Computed values

crystal; symmetry; theory; result
tetragonal MgRuP; No. 129; r2SCAN; "imaginary part of the interband dielectric function at 3 eV 11; imaginary part of the interband dielectric function at 5 eV 8.1"
monoclinic YPdCu; No. 12; r2SCAN; "imaginary part of the interband dielectric function at 3 eV 12; imaginary part of the interband dielectric function at 5 eV 6.1"
orthorhombic CaMg2Au6; No. 71; r2SCAN; "imaginary part of the interband dielectric function at 3 eV 5.5; imaginary part of the interband dielectric function at 5 eV 4.3"
orthorhombic Y2B4C; No. 71; r2SCAN; "imaginary part of the interband dielectric function at 3 eV 8.3; imaginary part of the interband dielectric function at 5 eV 6.2"
tetragonal V2Mo3Ru; No. 141; r2SCAN; "imaginary part of the interband dielectric function at 0.5 eV 120; imaginary part of the interband dielectric function at 0.75 eV 57; imaginary part of the interband dielectric function at 1 eV 36; imaginary part of the interband dielectric function at 1.25 eV 33; imaginary part of the interband dielectric function at 1.5 eV 35; imaginary part of the interband dielectric function at 2 eV 34"
tetragonal Ho2Ni2Sn; No. 127; r2SCAN; "imaginary part of the interband dielectric function at 3 eV 12; imaginary part of the interband dielectric function at 5 eV 7.1"
Hf4CN3; Pm-3m; r2SCAN; "imaginary part of the interband dielectric function at 3 eV 1.6; imaginary part of the interband dielectric function at 5 eV 4.7"
orthorhombic Mg2Ag4Ga5; No. 71; r2SCAN; "imaginary part of the interband dielectric function at 3 eV 11; imaginary part of the interband dielectric function at 5 eV 2.9"
tetragonal U2RuC2; No. 139; r2SCAN; "imaginary part of the interband dielectric function at 3 eV 18; imaginary part of the interband dielectric function at 5 eV 9.4"
rhombohedral Ca6Mg7; No. 166; r2SCAN; "imaginary part of the interband dielectric function at 3 eV 3.3; imaginary part of the interband dielectric function at 5 eV 3.0"
tetragonal Zr8Cu; No. 139; r2SCAN; "imaginary part of the interband dielectric function at 0.5 eV 116; imaginary part of the interband dielectric function at 0.75 eV 74; imaginary part of the interband dielectric function at 1 eV 59; imaginary part of the interband dielectric function at 1.25 eV 37; imaginary part of the interband dielectric function at 1.5 eV 27; imaginary part of the interband dielectric function at 2 eV 18"
orthorhombic TiMoSi; No. 62; r2SCAN; "imaginary part of the interband dielectric function at 3 eV 19; imaginary part of the interband dielectric function at 5 eV 8.5"
LaPtAuAl5; Imm2; r2SCAN; "imaginary part of the interband dielectric function at 3 eV 16; imaginary part of the interband dielectric function at 5 eV 7.3"
orthorhombic CaAg7Ga5; No. 44; r2SCAN; "imaginary part of the interband dielectric function at 0.5 eV 143; imaginary part of the interband dielectric function at 0.75 eV 86; imaginary part of the interband dielectric function at 1 eV 56; imaginary part of the interband dielectric function at 1.25 eV 43; imaginary part of the interband dielectric function at 1.5 eV 30; imaginary part of the interband dielectric function at 2 eV 21"
tetragonal TiTaMo6; No. 123; r2SCAN; "imaginary part of the interband dielectric function at 0.5 eV 61; imaginary part of the interband dielectric function at 0.75 eV 44; imaginary part of the interband dielectric function at 1 eV 37; imaginary part of the interband dielectric function at 1.25 eV 37; imaginary part of the interband dielectric function at 1.5 eV 34; imaginary part of the interband dielectric function at 2 eV 26"
cubic MnNi2Zn; No. 225; r2SCAN; "imaginary part of the interband dielectric function at 0.5 eV 24; imaginary part of the interband dielectric function at 0.75 eV 16; imaginary part of the interband dielectric function at 1 eV 17; imaginary part of the interband dielectric function at 1.25 eV 17; imaginary part of the interband dielectric function at 1.5 eV 16; imaginary part of the interband dielectric function at 2 eV 14"